Simulation summary

At the HSE06 hybrid DFT level, antiperovskite Ca3SnO (under biaxial strain of +0.75% in the (001) plane) shows a calculated band gap Eg of 0.37 eV. At the optB88-vdW level, hafnium silicate in Cmmm, No. 65 (under biaxial strain of -3% in the (001) plane) shows a calculated lowest direct bandgap of 2.195 eV. At the GW (G₀W₀@PBE) level, ScAlAs2 in P3m1, No. 156 shows a calculated band gap Eg of 2.30 eV. According to r2SCAN+rVV10, lonsdaleite (carbon) has a total-energy difference E − E_R-3m of 88.93 meV/atom. According to r2SCAN+rVV10, yttrium hexaboride in Pm-3m, No. 221 has a density of states N(E) averaged over approximately EF ± 0.2 eV of 0.116 states/eV per atom. At the PET-OMAD-S (machine-learned potential) level, a freestanding sheet of Sn2SSe (εxx = +2.4%, other strain components zero, x ∥ shortest lattice vector) (remark: without LO-TO splitting) shows an ω_max(Γ) of 270 1/cm. At the r2SCAN meta-GGA level, Y3TiO6 in P-62m (+0.75% biaxial strain in the (0001) plane) shows a strain perpendicular to the (0001) plane of -0.551 %. At the DFT (PBEsol) level, AgBiO2 in R-3m, No. 166 shows a volume per atom of 18.1 Å³/atom.